According to DFT (PBEsol), ZnCu2P2 (I4/mmm) has a c-axis resistivity scaling figure of merit (ρ0λ) of 16.99 10⁻¹⁶ Ω m².

According to DFT (PBEsol), ditantalum boride (Ta2B) (P-3m1) has a c-axis resistivity scaling figure of merit (ρ0λ) of 11.77 10⁻¹⁶ Ω m².

According to DFT (PBEsol), PdAgCuBi (P3m1) (on the lattice of PdAgCuIn) has a c-axis resistivity scaling figure of merit (ρ0λ) of 11.96 10⁻¹⁶ Ω m².

According to DFT (PBEsol), TaTi2C2N (P-3m1) has a c-axis resistivity scaling figure of merit (ρ0λ) of 8.894 10⁻¹⁶ Ω m².

According to DFT (PBEsol), Nb2Zr2CN (P4mm) has a c-axis resistivity scaling figure of merit (ρ0λ) of 25.76 10⁻¹⁶ Ω m².

According to DFT (PBEsol), Ru3Rh (P-6m2) (on the lattice of Ru3Co) (remark: doubtful) has a c-axis resistivity scaling figure of merit (ρ0λ) of 5.850 10⁻¹⁶ Ω m².

According to DFT (PBE), Hf2VCN2 (P3m1) (on the lattice of Hf2ZrCN2) has a c-axis resistivity scaling figure of merit (ρ0λ) of 64.85 10⁻¹⁶ Ω m².

At the DFT (PBEsol) level, TiTa2CN2 (P-3m1) shows a c-axis resistivity scaling figure of merit (ρ0λ) of 6.113 10⁻¹⁶ Ω m².

At the DFT (PBE) level, Ni2Al3 (P-3m1) (on the lattice of Pt2Al3) shows a c-axis resistivity scaling figure of merit (ρ0λ) of 19.79 10⁻¹⁶ Ω m².

At the PBE+D3(BJ) level, 2H-tantalum(IV) sulfide shows a c-axis resistivity scaling figure of merit (ρ0λ) of 74.41 10⁻¹⁶ Ω m².

According to DFT (PBE), Hf2TiCN2 (P3m1) has a c-axis resistivity scaling figure of merit (ρ0λ) of 13.27 10⁻¹⁶ Ω m².

According to DFT (PBE), hcp cadmium metal has a c-axis resistivity scaling figure of merit (ρ0λ) of 12.36 10⁻¹⁶ Ω m².

According to DFT (PBEsol), iridium dioxide (IrO2) (P42/mnm) has a c-axis resistivity scaling figure of merit (ρ0λ) of 15.41 10⁻¹⁶ Ω m².

According to DFT (PBE), BaRu2P2 (I4/mmm) has a c-axis resistivity scaling figure of merit (ρ0λ) of 32.60 10⁻¹⁶ Ω m².

According to DFT (PBE), Li3In2 (R-3m) has a c-axis resistivity scaling figure of merit (ρ0λ) of 23.22 10⁻¹⁶ Ω m².

At the DFT (PBEsol) level, ZrTaN2 (P-3m1) (remark: doubtful) shows a c-axis resistivity scaling figure of merit (ρ0λ) of 18.94 10⁻¹⁶ Ω m².

At the DFT (PBEsol) level, ε-zirconium(II) hydride (I4/mmm) shows a c-axis resistivity scaling figure of merit (ρ0λ) of 18.52 10⁻¹⁶ Ω m².

According to DFT (PBE), Hf2TiC2N (P3m1) (on the lattice of Hf2ZrC2N) has a c-axis resistivity scaling figure of merit (ρ0λ) of 24.64 10⁻¹⁶ Ω m².

According to DFT (PBEsol), LuNi2B2Si (I4/mmm) has a c-axis resistivity scaling figure of merit (ρ0λ) of 12.10 10⁻¹⁶ Ω m².

At the DFT (PBE) level, Ru2Pt (P-3m1) shows a c-axis resistivity scaling figure of merit (ρ0λ) of 8.277 10⁻¹⁶ Ω m².

At the DFT (PBEsol) level, AgMg (R-3m) shows a c-axis resistivity scaling figure of merit (ρ0λ) of 8.900 10⁻¹⁶ Ω m², a Hill shear modulus of 21.56 GPa, a Hill-averaged Young's modulus of 58.63 GPa, an elastic modulus C11 of 113.1 GPa, an elastic modulus C12 of 50.16 GPa and an elastic modulus C13 of 39.96 GPa.

According to DFT (PBEsol), Ti2NbCN2 (I4mm) has a c-axis resistivity scaling figure of merit (ρ0λ) of 16.66 10⁻¹⁶ Ω m².

According to DFT (PBEsol), α-zirconium (P63/mmc) has a c-axis resistivity scaling figure of merit (ρ0λ) of 9.236 10⁻¹⁶ Ω m².

According to DFT (PBEsol), CoNiSi4 (P4/mmm) has a c-axis resistivity scaling figure of merit (ρ0λ) of 15.62 10⁻¹⁶ Ω m².